DFT results

When a free-standing HfO₂ slab (parent phase: polar orthorhombic Pca21, orientation: (101), cation layers: 8) (c as the polar axis, biaxial strain of +3%, no adsorbates) is calculated with LDA on r2SCAN+rVV10 geometries (remark: not checked against measurements), the E_rel of the parent bulk at equal strain (ref. unstrained bulk m-phase, P21/c) is 149.0 meV per cation.
When a free-standing ZrO₂ slab (parent phase: polar orthorhombic Pca21, orientation: (110), cation layers: 8) (c as the polar axis, biaxial strain of -3%, no adsorbates) is calculated with r2SCAN+rVV10 (remark: not checked against measurements), the E_rel of the parent bulk at equal strain (ref. unstrained bulk m-phase, P21/c) is 117.8 meV per cation.
We ran HSE06 on r2SCAN+rVV10 geometries on a free-standing Hf₀.₅Zr₀.₅O₂ slab (parent phase: polar orthorhombic Pca21, orientation: (011), cation layers: 8) (polar axis c, Hf and Zr in alternate planes, at -1.5% biaxial strain, bare, faces named by its polarization as cut) (remark: not checked against measurements) and found that its E_rel of the parent bulk at equal strain (ref. unstrained bulk m-phase, P21/c) is 84.4 meV per cation.